Simulation summary

cubic ZrRhAs (F-43m), (110) facet, t$_{film}$ = 4.3 Å by HSE => EA 3.23 eV
Tl$_{5}$BiTe$_{4}$, (110)-cut slab, approximately 9 Å thick, indexed in the ordered unit cell, with Rb on the outermost Tl sites by GGA-PBEsol => EA 2.83 eV
trigonal Cs$_{2}$LaAgI$_{6}$ (P-3m1), (10-10) facet, t$_{film}$ = 7.2 Å by HSE => EA 2.08 eV
trigonal Pb$_{2}$Sn$_{4}$S$_{3}$Se$_{3}$ (P-3m1), (10-10) facet, t$_{film}$ = 10.8 Å by GGA-PBEsol => EA 4.33 eV
TaNO (C2/m), (001) surface, 6.4 Å film by optB88-vdW => EA 4.19 eV
orthorhombic YBO$_{2}$Se (Cmc2$_{1}$), (100) facet, t$_{film}$ = 8.4 Å by TASK => EA 1.29 eV
Ba4SiCl4 (C2/m), (110) surface, 13.2 Å film by HSE => EA 1.82 eV
CaYAuGe (F-43m), (110) surface, 5.0 Å film by LDA => EA 2.57 eV
monoclinic BaSiSe$_{3}$ (C2/m), (001) facet, t$_{film}$ = 10.7 Å by rev-vdW-DF2 => EA 2.85 eV
trigonal KLiPdCl$_{6}$ (P312), (11-20) facet, t$_{film}$ = 9.4 Å by r²SCAN => EA 7.01 eV
rhombohedral Nb$_{2}$W$_{2}$O$_{11}$ (R-3m), nanosheet, 1-layer by LDA => EA 6.86 eV
orthorhombic Bi$_{2}$S$_{2}$Se (Immm), (010) facet, t$_{film}$ = 13.8 Å by revTPSS => EA 4.25 eV
Cu2HgGeSTe3 (Cm), (010) surface, 4.2 Å film by GGA-PBEsol => EA 4.38 eV
hexagonal InGaSeTe (P6$_{3}$mc), nanosheet, 1-layer by HISS+SOC (remark: doubtful) => EA 3.79 eV
Pb2CdSTe2 (P-3m1), (10-10) surface, 11.3 Å film by MS1 => EA 4.19 eV
CdHfF$_{6}$, (001)-cut slab, thickness of about 8 Å, with substitution of the outermost F by Cl by HSE => EA 4.00 eV
cubic Ba$_{2}$AuSb (Fm-3m), (110) facet, t$_{film}$ = 5.7 Å by r²SCAN+D3(BJ) => EA 2.38 eV
rhombohedral Sc$_{2}$Se$_{3}$ (R-3m), nanosheet, 2 monolayers by r²SCAN+D3(BJ) => EA 4.93 eV
cubic RhAsS (P2$_{1}$3), (110) facet, t$_{film}$ = 8.1 Å by HSE => EA 4.25 eV
monoclinic AsSeCl (C2/m), nanosheet, 1-layer by HSE12 => EA 4.60 eV
trigonal ScPbIO$_{6}$ (P312), (11-20) facet, t$_{film}$ = 8.1 Å by GGA-PBEsol => EA 5.42 eV
rutile-type CaCl$_{2}$, (101) facet, t$_{film}$ = 10.4 Å by r²SCAN => EA 1.71 eV
CaSn2Te3 (P-3m1), (11-20) surface, 11.1 Å film by SOGGA => EA 3.78 eV
GeP (P-3m1), sheet, 1 layer by LDA => EA 4.73 eV
tetragonal ordered In$_{0.5}$Ga$_{0.5}$Bi (I-42d), (110) facet, t$_{film}$ = 6.9 Å by r²SCAN+rVV10 => EA 4.20 eV
trigonal InGaPSb (P3m1), (11-20) facet, t$_{film}$ = 4.2 Å by GGA-PBEsol => EA 3.91 eV
monoclinic HfO$_{2}$ (P2$_{1}$/c), (100) facet, t$_{film}$ = 5.0 Å by sX-LDA => EA 3.92 eV [lab value: HfO2 (phase not stated): electron affinity 2.5 eV]
rhombohedral Th$_{2}$S$_{2}$SeH$_{2}$ (R-3m), nanosheet, 3 monolayers by r²SCAN+D3(BJ) => EA 4.42 eV
orthorhombic Ra$_{2}$PdO$_{3}$ (Immm), (001) facet, t$_{film}$ = 13.5 Å by r²SCAN => EA 1.82 eV
tetragonal BeCN$_{2}$ (I-4m2), (100) facet, t$_{film}$ = 14.8 Å by r²SCAN+rVV10 => EA 2.10 eV
tetragonal Li$_{2}$EuGeS$_{4}$ (I-42m), (100) facet, t$_{film}$ = 13.0 Å by HISS => EA 4.03 eV
hexagonal BaAgP (P6$_{3}$/mmc), (11-20) facet, t$_{film}$ = 6.6 Å by HSE => EA 3.18 eV